Formula & Case & Method & Remark & Core-level Ir 4f7/2 binding energy (from the Fermi level, calibrated to one measured line) [eV] & Core-level Ir 4f7/2 binding-energy shift (relative to the substrate's own line) [eV] \\
\hline
Ir(111)-(2×2)-O (θ = 1/4, fcc sites) & surface Ir atom (bonded to 9 Ir, and to Si of the adsorbate; 1.2 Å below the adsorbate-free surface's top heavy atom) beside intact adsorbed SiCl2, coverage 0.98 per nm² & RPBE ΔSCF on r2SCAN+rVV10 geometries & its lab check passed, but had no case like this; a bond of the surface opens & 60.57 & -0.23 \\